Simulation summary

Compound & Space group & System & Method & Remark & Result & expt. \\
\hline
α-magnesium pyrophosphate & P2$_{1}$/c, no. 14 & - & r²SCAN & - & computed bandgap 6.12 eV & - \\
orthorhombic Cs$_{3}$FeI$_{5}$ & Cmmm, no. 65 & - & r2SCAN+U+rVV10 & - & volume per atom 44.7 Å³ per atom & - \\
rhombohedral AlS$_{5}$ScZn$_{2}$ & R3m, no. 160 & (01-15) slab & r2SCAN+rVV10 & - & E$_{surf}$ 0.59 J m⁻² & - \\
Bi2FePdO6 & Pm & - & r2SCAN+U+rVV10 & - & formation enthalpy -1.26 eV atom⁻¹ & - \\
orthorhombic Lu$_{2}$Ru$_{6}$Sn$_{3}$W & Immm, no. 71 & (100) slab & r²SCAN & - & WF 4.16 eV & - \\
SrBeScBO5 & Cm & - & r²SCAN & - & formation enthalpy -3.10 eV atom⁻¹ & - \\
triclinic AgO$_{6}$PSc$_{2}$ & P-1, no. 2 & - & r2SCAN+rVV10 & - & volume per atom 11.8 Å³ per atom & - \\
orthorhombic C$_{3}$CoZr$_{3}$ & Pmmm, no. 47 & - & GGA-PBEsol & - & formation enthalpy -0.72 eV atom⁻¹ & - \\
hexagonal Cr$_{6}$Ge$_{4}$Sn$_{2}$Y & P6/mmm, no. 191 & - & GGA-PBEsol & - & formation enthalpy -0.16 eV atom⁻¹ & - \\
monoclinic Li$_{2}$Si$_{2}$O$_{5}$·10H$_{2}$O & C2, no. 5 & - & r2SCAN+rVV10 & - & volume per atom 7.4 Å³ per atom & - \\
Zn2OTe & Cm & - & r2SCAN+rVV10 & - & volume per atom 21.0 Å³ per atom & - \\
trigonal Al$_{2}$Cr$_{3}$V & P-3m1, no. 164 & double counting: fixed, bands: r2scan, kelvin: 600 & r2SCAN+DMFT at 600 K with a fixed double counting & - & magnetic-ion PDOS normalized to the total DOS at the poorer DMFT gap edge (0 when the gap is absent or determined by a wide band) 0.00 % & - \\
rhombohedral CCr$_{2}$Os & R-3m, no. 166 & - & r²SCAN & - & maximum on-site magnetic moment 1.07 μB; magnetisation μ$_{0M}$ 0.00 T; magnitude of the spin polarisation P at the Fermi energy 0.00 %; energy of the lowest non-ferromagnetic order relative to the ferromagnetic state -27 meV per magnetic atom & - \\
orthorhombic Ir$_{3}$O$_{8}$Ta & Immm, no. 71 & - & r²SCAN & the magnetic order is undecided & maximum on-site magnetic moment 0.06 μB; magnetisation μ$_{0M}$ 0.02 T; magnitude of the spin polarisation P at the Fermi energy 40 %; energy of the lowest non-ferromagnetic order relative to the ferromagnetic state 1 meV per magnetic atom & - \\
monoclinic Se$_{3}$Si & Pc, no. 7 & - & r2SCAN+rVV10 & - & calculated density 3.93 g/cm³; E$_{hull}$ (compound itself excluded from the hull) 30 meV per atom; cohesive energy (E$_{coh}$) 3.58 eV atom⁻¹ & - \\
CuMgCrTe3 & P63mc & - & r2SCAN+rVV10 & - & calculated density 5.95 g/cm³; E$_{hull}$ (compound itself excluded from the hull) 93 meV per atom; cohesive energy (E$_{coh}$) 3.35 eV atom⁻¹; density of states at the Fermi level 0.18 per eV per atom & - \\
orthorhombic F$_{4}$NiPd & Pnc2, no. 30 & - & r2SCAN+U & - & volume per atom 12.3 Å³ per atom & - \\
CuIn2WO4 & P1 & - & r²SCAN & the magnetic order is undecided & net magnetization 0.03 μ_B/atom & - \\
cubic Bi$_{4}$In$_{3}$LiZn & P-43m, no. 215 & - & r2SCAN+rVV10 & - & formation enthalpy -0.12 eV atom⁻¹ & - \\
hexagonal Li$_{4}$Mo$_{5}$N$_{12}$NbV$_{2}$ & P-6, no. 174 & - & r²SCAN & - & volume per atom 9.4 Å³ per atom & - \\
monoclinic In$_{2}$MgN$_{4}$Sr$_{2}$ & C2/m, no. 12 & - & r²SCAN & - & volume per atom 16.3 Å³ per atom & - \\
monoclinic Ag$_{3}$B$_{3}$Hf$_{2}$ & C2/c, no. 15 & - & r²SCAN & - & calculated density 10.90 g/cm³; E$_{hull}$ (compound itself excluded from the hull) 52 meV per atom; cohesive energy (E$_{coh}$) 5.55 eV atom⁻¹; density of states at the Fermi level 0.22 per eV per atom & - \\
trigonal PtTe$_{3}$V$_{2}$ & P3m1, no. 156 & - & r2SCAN+rVV10 & - & volume per atom 22.5 Å³ per atom & - \\
orthorhombic Ge$_{3}$Se$_{7}$ & C222$_{1}$, no. 20 & - & r2SCAN+rVV10 & - & calculated density 4.63 g/cm³; E$_{hull}$ (compound itself excluded from the hull) 16 meV per atom; cohesive energy (E$_{coh}$) 3.36 eV atom⁻¹ & Ge3Se7 (amorphous, glass): density = 4.277 g/cm³ (ultrasonic) \\